DFT results

Ba$_2$NF(0001) [R$\bar{3}$m] with an YF$_3$(101) [Pnma] overlayer | r2SCAN+rVV10 | work of separation: 1.09 J/m² | shortest distance across: 2.13 Å | interface dipole: 0.440 eV
AlAsO$_4$(01$\bar{1}$2) [P3$_1$21] covered by CaO(100) [Fm$\bar{3}$m] | r2SCAN+rVV10 with HSE06 band edges | valence offset (film less substrate): 1.75 eV | conduction offset (film less substrate): 0.826 eV
InGaO$_3$(0001) [P6$_3$/mmc] covered by MoS$_2$(0001) [P6$_3$/mmc] | r2SCAN+rVV10 with HSE06 band edges | valence offset (film less substrate): 1.81 eV | conduction offset (film less substrate): -0.0408 eV
MgTe(10$\bar{1}$0) [P6$_3$mc] with a SrTe(100) [Fm$\bar{3}$m] overlayer | r2SCAN+rVV10 | work of separation: 0.426 J/m² | shortest distance across: 2.88 Å | interface dipole: -1.40 eV
LiCl(100) [Fm$\bar{3}$m] covered by YN(100) [Fm$\bar{3}$m] | r2SCAN+rVV10 with HSE06 band edges | valence offset (film less substrate): 2.11 eV | conduction offset (film less substrate): -4.72 eV
antimonene monolayer supported on NiTe$_2$ | r2SCAN+rVV10 with HSE06 band edges (remark: this method failed a lab check: a barrier's change between two contacts, against spectra) | electron barrier: 0.834 eV | hole barrier: 0.635 eV
LaH$_2$(111) [Fm$\bar{3}$m] deposited on MgO(100) [Fm$\bar{3}$m] | r2SCAN+rVV10 with HSE06 band edges (remark: this method failed a lab check: a barrier's change between two metals on one substrate) | electron barrier: 2.35 eV | hole barrier: 4.34 eV
orthorhombic ZnIn$_2$SnN$_4$ (space group Pmn2$_1$, no. 31) | r2SCAN | shear modulus: 62 GPa | Young's modulus: 163 GPa
β-Al0.25In0.5Ga1.25O3/β-Al0.5In0.25Ga1.25O3 on β-Ga2O3(010) | a dielectric-dependent hybrid + spin-orbit coupling | electron barrier from the first layer into the second: 0.535 eV | calculated first layer's gap: 4.58 eV | calculated second layer's gap: 5.17 eV
W(100) [Im$\bar{3}$m] deposited on CaTa$_4$O$_{11}$(10$\bar{1}$2) [P6$_3$22] | r2SCAN+rVV10 with HSE06 band edges (remark: this method failed a lab check: a barrier's change between two metals on one substrate) | electron barrier: 0.969 eV | hole barrier: 3.98 eV
orthorhombic SiO$_2$ (space group Pna2$_1$, no. 33), partner: Ag(001) | r2SCAN+rVV10 | work of adhesion to Ag(001) by r2SCAN+rVV10: 1.58 J/m² | wetting ratio with Ag(001) by r2SCAN+rVV10: 0.62 | energy of the interface with Ag(001) by r2SCAN+rVV10: 2.04 J/m²
hexagonal HfW$_2$GaC$_2$ (space group P6$_3$/mmc, no. 194) | r2SCAN | formation energy: -0.3 eV/atom
Cs$_2$S(100) [Pnma] with a ScSe(100) [Fm$\bar{3}$m] overlayer | r2SCAN+rVV10 (remark: this method failed a lab check: work of separation) | work of separation: 0.229 J/m²
Ge(110) [Fd$\bar{3}$m] with a KMgF$_3$(110) [Pm$\bar{3}$m] overlayer, lattice match 2 | r2SCAN+rVV10 | work of separation: 0.673 J/m² | shortest distance across: 2.11 Å | interface dipole: -1.35 eV
MgSe$_2$(100) [Pa$\bar{3}$] covered by MgO(100) [Fm$\bar{3}$m] | r2SCAN+rVV10 with HSE06 band edges | valence offset (film less substrate): -0.445 eV | conduction offset (film less substrate): 3.58 eV
Cu$_2$ZnSiS$_4$(110) [Pmn2$_1$] with a NaI(100) [Fm$\bar{3}$m] overlayer | r2SCAN+rVV10 | work of separation: 0.246 J/m² | shortest distance across: 2.75 Å | interface dipole: -0.359 eV